Simulation summary

Calculations on an O atom (bonded to 4 Zn; 2.68 Å from the defect) at interstitial H (charge -1; as H on metal; nearest metals Ga at 1.7 Å, Zn at 2.0 Å, Zn at 2.4 Å, Zn at 2.8 Å and Zn at 3.2 Å) in amorphous In-Ga-Zn oxide (In:Ga:Zn = 2:1:3) with LAK on r2SCAN geometries (remark: such values missed their lab check; a learned potential made the glass; usually not the lowest form at this charge) yield a ¹⁷O NMR quadrupolar coupling parameter C_Q of 1.85 MHz.
With LDA, we obtain for the polar Pca2₁ phase of ZrO2 doped with N on 3.12% of anion sites and compensated by vacancies on 1.56% of O sites ((111) epilayer, biaxial strain ε_∥ = 0%, cell contents Zr32O61N2) (remark: not checked against measurements) a direction-averaged clamped-strain static permittivity of 24.6, a static relative permittivity ε_r along the film normal at constant strain of 25.0, a tr(ε_∞)/3 of 5.59, a static dielectric tensor component ε_11 at fixed strain, with 1 along the long axis a of 21.4, a b-axis static k value at fixed strain of 26.1 and a static relative permittivity ε_r along the polar c-axis at constant strain of 26.4.
Calculations on a gain peak (mostly the umbrella of CH3 bonded to Si) in the infrared difference spectrum (after less before, reacting groups only, field normal to the surface, 20 cm-1 line width) of the step SiH3CH3(g) → SiH2CH3* + H* (at two bonded surface atoms (bare Si and bare Si)) on otherwise H-covered Si(110) (1.3 nm² cell) with r2SCAN+rVV10 (remark: not checked against measurements; this method's intensities are noisy on Si and Ge, and weak ones by twofold or more; the product may have lower forms) yield an IR intensity gain per cell, expressed as a single line of equal peak height of 3.6 km/mol.
Calculations on the reaction Rh(chd)* + O* → Rh* + cyclo[CH(O)CHCH2CH2CHCH]* on Rh(211) (chd: 1,3-cyclohexadiene) with harmonic transition-state theory on RPBE//rev-vdW-DF2 (remark: the barrier may be too low, as DFT didn't follow the whole path) yield a base-10 logarithm of the per-site forward rate constant in s⁻¹ at 200 °C and unit coverages of -17.9, a base-10 logarithm of the per-site forward rate constant in s⁻¹ at 300 °C and unit coverages of -12.6, a base-10 logarithm of the per-site forward rate constant in s⁻¹ at 400 °C and unit coverages of -8.8 and a lg(k_rev/s⁻¹) at 300 °C, site-normalised, unit coverages of 1.4.
Calculations on aqueous C3H12N2²⁺ (singlet, protonated at amine N ×2; ligand, in any protonation state: 1,3-diaminopropane) with B3LYP-D4/C-PCM with no outer waters yield an internuclear distance between the most positively charged H and the N bonded to it of 1.029 Å and a ZPE of 442.6 kJ mol⁻¹.
With r2SCAN+rVV10//rev-vdW-DF2, we obtain for the CH3NCH2 adsorbate on the Al/Co-terminated CoAl(110) facet (remark: the same calculation in rev-vdW-DF2 missed its lab check; the slab's lower magnetic state isn't used) a chemisorption or physisorption energy (negative if bound) of -2.35 eV and a formation energy E_f with respect to gaseous CH4, NH3 and H2 of 1.14 eV.
With r2SCAN+rVV10, we obtain for single Fe atom on freestanding h-BN monolayer with a 21.8° tilt grain boundary of pentagon-heptagon (5-7) pairs containing B-B bonds (adsorbed from below) (remark: this method missed its lab check) a vertical displacement from the sheet midplane, upward positive of -1.77 Å.
With ωB97X-D3(BJ), we obtain for gaseous Fe(CO)2(NO) (name: dicarbonyl(nitrosyl)iron) a Fe–C interatomic distance (central atom to ligand) of 1.897 Å, a Fe–N separation of 1.722 Å, a θ(C–Fe–C) of 114 degrees and a ∠C–Fe–N of 123 degrees.